Computed values

one chlorine atom introduced into the amorphous Ti37Al27C36 structure, mean over cells, at the highest saddle of the easiest endless path
functional: DFT (r2SCAN)
remark: a learned potential made the glass
distance from Cl to the nearest host atom: 2.23 Å
coordination number of Cl: 4

Nb on Mo's site beside N on S's site in free-standing monolayer 2H-MoS2
functional: rev-vdW-DF2
remark: not checked against measurements
association energy (neutral defects, positive if bound): 0.47 eV

the gas-phase dissociation (COF)2⁺ → OCFCO + F⁺, parent molecule: oxalyl fluoride
functional: ωB97M-V//ωB97X-D3(BJ)
remark: not checked against measurements
D(0 K): 10.38 eV

aq. reaction producing Ge(OH)2(GeH3)2 + SiH4 from H2O + Ge(OH)(GeH3)2(SiH3), purely implicit solvation in pure water, undissociated molecules at 1 M
functional: r²SCAN-D4/SMD//B3LYP-D4
remark: checked against only a few measurements
Gibbs free energy of reaction at 25 °C: -25.1 kJ mol⁻¹

gaseous LaBr3, name: lanthanum tribromide
functional: CCSD(T)//ωB97X-D3(BJ)
remark: not checked against measurements
AIE: 9.55 eV
E(neutral) − E(anion) with both at the neutral equilibrium geometry: 1.56 eV
AEA: 1.71 eV
vertical detachment energy of the anion: 1.77 eV

cubic metallic silver (space group Fm-3m), free-standing 3.08 nm thick (111) film, 13-layer slab at 300 K, current in the [10-1] direction
functional: RPBE on rescaled r²SCAN geometries
remark: not checked against measurements
conductance per unit width in the ballistic limit: 34.7 G₀/nm
ballistic conductance per unit cross-sectional area: 0.852 ×10¹⁵ S/m²
per-area ballistic conductance ratio (G/A)/(G/A)_bulk: 0.983
(σ/τ)/(σ/τ)_bulk at equal constant τ: 0.954

low quartz (silicon(IV) oxide), Re_Si center, charge -1, spin 2, about C2 symmetry, nucleus: O with 2 Si at 1.59 to 1.62 Å, 3.55 Å from the atom with the most spin, mean of 2 alike
functional: r²SCAN on HSE06 geometries
remark: the ground state is unsure
oxygen-17 quadrupole coupling constant (QCC): -5.52 MHz
N↑ − N↓ in the atom's Voronoi cell: 0.006 electrons

low-density a-InGaZnO4 (ρ = 5.53 g/cm³), O atom (bonded to 1 In, 1 Ga and 2 Zn; 2.96 Å from the defect) at an O vacancy holding one H (charge -1; as H on metal; the missing O was bonded to 1 Ga and 3 Zn; nearest metals Zn at 2.0 Å, Ga at 2.2 Å, Zn at 2.5 Å, Zn at 2.5 Å and Zn at 2.7 Å)
functional: DFT (r2SCAN)
remark: such values missed their lab check; a learned potential made the glass; it may ionize in a larger cell; metals trap two of the electrons, and in HSE06 such forms are almost never as stable as charge +1
¹⁷O quadrupolar coupling constant C_Q: 2.58 MHz
asymmetry parameter η of the electric field gradient tensor: 0.20

clean (001) surface of monoclinic WO3, ordered monolayer of the amine C8H19N (R-NH2 → RNH2*, R = octyl)
functional: rev-vdW-DF2
remark: this kind of calculation missed its lab check
surface density that minimises the energy per molecule, of the two values 1.84 and 3.69: 3.69 molecules/nm²

Be-doped rock-salt MgO (1 Be replacing Mg in 16 formula units), (001) film at +1% biaxial strain, space group Cm, pseudocubic axes a ≤ b, single domain at 0 K and fixed strain
functional: r²SCAN+rVV10 with PBEsol's Born charges and ε∞
remark: this method missed its lab check; r2SCAN+rVV10 misses the rise in permittivity seen in real (Be,Mg)O films
smallest eigenvalue of the static dielectric tensor: 9.07
middle eigenvalue of the static dielectric tensor: 10.5
maximum static dielectric eigenvalue ε_max: 10.8

TiSi2 (space group Fddd), free-standing 1.7 nm thick (001) film, with a the shortest axis and c the longest, 8 atomic layers, with 5.1 F atoms/nm² adsorbed in an ordered layer on the top face, 300 K, current along [100]
functional: DFT (r2SCAN)
remark: not checked against measurements
conductance per unit width in the ballistic limit: 10.0 G₀/nm
ballistic conductance per unit cross-sectional area: 0.457 ×10¹⁵ S/m²
per-area ballistic conductance ratio (G/A)/(G/A)_bulk: 0.682
(σ/τ)/(σ/τ)_bulk at equal constant τ: 0.505
ballistic conductance relative to the clean film along the same crystal direction: 0.877

orthorhombic (Pca2_1) Hf0.5Zr0.5O2(001) ferroelectric capacitor with W(110) electrodes at zero bias, sharp-interface monodomain model, 4 cation planes, ordered alloy supercell, W (bcc, Im-3m) strained to the film's in-plane cell, cubic fluorite reference for P
functional: r²SCAN+rVV10
remark: not checked against measurements
mean out-of-plane polar shift between the cation and anion sublattices in the bulk: 0.29 angstrom

gas-phase reaction Li(OtBu) → Li(OH) + Me2C=CH2
functional: transition-state theory on ωB97M(2)//PBE0-D3(BJ)
remark: not checked against measurements
log10 of the high-pressure-limit rate constant in s⁻¹ at 200 °C: -13.7
log10 of the high-pressure-limit rate constant in s⁻¹ at 300 °C: -8.9
log10 of the high-pressure-limit rate constant in s⁻¹ at 400 °C: -5.4

free pair of neutral phosphorus and tellurium atoms, pair energy minus the sum of the isolated-atom energies, lowest state found
functional: scalar-relativistic LDA
remark: not checked against measurements
potential energy of interaction with the atoms 2 Å apart: -3.566 eV
potential energy of interaction with the atoms 2.2 Å apart: -4.392 eV

CH3OH adsorbed on Ir(111) precovered with 1.9 (EtCp) per nm², 1.61 nm² cell
functional: rev-vdW-DF2
r_max(C–H), adsorbate-internal bonds: 1.11 angstrom
C–O bond length in the adsorbate: 1.42 angstrom
O–H bond length in the adsorbate: 0.99 angstrom

bare bixbyite In2O3(111), ligand transfer O* + TiF4 → O-TiF3* + F*, which hands F to a top In atom (originally bonded to 5 O), 1.78 nm² cell
functional: rev-vdW-DF2//r²SCAN+rVV10
remark: not checked against measurements; a higher saddle may lie on the way; the ligand ends on another atom
energy barrier from the adsorbed state: 0.35 eV
transition state energy with respect to the separated reactants: -1.05 eV
backward reaction barrier: 0.15 eV

the gas-phase dissociative electron attachment e⁻ + GaCl2(OSiMe3) → GaCl(OSiMe3) + Cl⁻
functional: r²SCAN-D4//ωB97X-D3(BJ)
remark: not checked against measurements
Eth (thermochemical, 0 K): 0.62 eV

NH3 on the bare p(2×2)-reconstructed Si(100) surface with buckled dimers, associative (non-dissociative) adsorption at 0.85 nm⁻²
functional: HSE06-D3//r²SCAN+rVV10
remark: the same calculation in r2SCAN+rVV10 missed its lab check
adsorption energy, defined as E(adsorbate/surface) − E(surface) − E(free adsorbate): -1.64 eV

AlCl adspecies on the Al termination of RuAl(100)
functional: r²SCAN+rVV10//rev-vdW-DF2
remark: the same calculation in rev-vdW-DF2 missed its lab check
energy of adsorption (negative = exothermic): -1.57 eV
formation energy E_f with respect to solid aluminum and gaseous HCl and H2: -0.80 eV

atomic Cl adsorbate on a bare monoclinic ZrO2(-111) slab, coverage of 0.75 nm⁻²
functional: r²SCAN+rVV10
remark: not checked against measurements
adsorption energy, defined as E(adsorbate/surface) − E(surface) − E(free adsorbate): -1.69 eV
adsorption energy E_ads, with ½ E(Cl2) as the adsorbate reference: -0.38 eV

gas-phase reaction W(O)HF3 → WOF2 + HF
functional: r²SCAN-D4//PBE0-D3(BJ)
remark: not checked against measurements
one-step activation enthalpy at 298 K: 229.1 kJ mol⁻¹

amorphous ZrO2 MIM capacitor with Pt(111) electrodes, Pt atom (bonded to 1 O at 2.10 Å and 9 Pt at 2.72 to 2.88 Å; in the electrode's outer plane) in a stack
functional: r²SCAN ΔSCF
remark: atoms' shifts narrowly missed their lab check; one small model of the interface
ΔEB(Pt 4f) relative to the mean line inside the electrode: 0.45 eV

gas-phase reaction SI → S + I
functional: r²SCAN-D4//PBE0-D3(BJ)
remark: not checked against measurements; spin-orbit coupling is treated only roughly
DH_298 (bond dissociation enthalpy): 231.4 kJ mol⁻¹

substitutional Mg at the Ti site 4.2 Å below the Al-terminated γ-TiAl(110) surface, Miller indices in the 4-atom cell setting
functional: rev-vdW-DF2
vertical offset of Mg above the highest atoms of the clean substrate: -4.12 angstrom
Mg displacement from the ideal lattice site: 0.04 angstrom
Mg–Ti nearest-neighbour distance: 2.80 angstrom
Mg–Al nearest-neighbour distance: 2.87 angstrom
AIM atomic charge q_Mg: 1.40 e
maximum host-atom displacement: 0.07 angstrom